Computed values

According to RPBE, Zn occupying an interfacial Si site in the coincidence-matched Si-terminated CoSi2(111)/β-Si3N4(0001) heterostructure (areal solute density 1/0.49 nm⁻², commensurate 4:1 surface cells, θ = 0°, ε(Si3N4) = -1.2%, -1.2%) (remark: not checked against measurements; an idealized interface, with no sites tried inside the Si3N4; depends on the coverage, as the cell is narrow) has an E_seg at the most stable segregation site, relative to a substitutional site in bulk CoSi2 (negative if bound) of -0.27 eV.
At the DFT-PBEsol level, Cl_Co at the Σ3 (112)[1-10] STGB in fluorite-structured CoSi2 (one impurity atom per 1.04 nm²) (remark: not checked against measurements) shows an E_seg at the most stable segregation site, relative to a substitutional site in bulk CoSi2 (negative if bound) of -0.46 eV.
According to DFT (r2SCAN), S substituting for Co at the coincidence interface of Si-terminated CoSi2(111) with bcc Ta(110) (one solute atom per 1.22 nm², matched at 5:8 surface cells, rotated by 24.7°, Ta strained by 0.5% and -1.5%) (remark: not checked against measurements; an idealized interface, with no sites tried inside the Ta; the solute relaxes over 1 Å off that site) has an E_seg at the most stable segregation site, relative to a substitutional site in bulk CoSi2 (negative if bound) of -0.19 eV.
According to DFT (r2SCAN), P replacing Si at the CoSi2(111)/w-AlN(000-1) coincidence interface (Si-terminated CoSi2, N-terminated AlN) (substitution at the most open Si site, coverage one solute per 1.10 nm², 9 and 13 surface cells matched, relative rotation 13.9°, AlN strained 0.7% and 0.7%) (remark: not checked against measurements; an idealized interface, with no sites tried inside the AlN) has an E_seg relative to a substitutional site in bulk CoSi2 (negative if bound) of -0.06 eV.
At the DFT (r2SCAN) level, Sb incorporated on the Si sublattice where Si-terminated CoSi2(111) meets Ta-terminated WC-type TaN(0001) in a coincidence lattice (substitution at the most open Si site, coverage one solute per 0.86 nm², 7 and 12 surface cells matched, relative rotation 10.9°, TaN strained -2.2% and -2.2%) (remark: not checked against measurements; an idealized interface, with no sites tried inside the TaN) shows an E_seg relative to a substitutional site in bulk CoSi2 (negative if bound) of 0.10 eV.
At the DFT (r2SCAN) level, the B_Si substitutional defect at the coincidence-site-lattice interface of Si-terminated CoSi2(111) and Ti(0001) (solute on the most open Si site, 0.86 nm² per solute atom, 7:12 surface-cell match, 10.9° rotation, Ti strain -2.2% and -2.2%) (remark: not checked against measurements; an idealized interface, with no sites tried inside the Ti; the partner has distorted; may depend strongly on the coverage; the host has moments that may be an artifact; the interface was relaxed in a higher electronic state) shows an E_seg relative to a substitutional site in bulk CoSi2 (negative if bound) of -0.28 eV.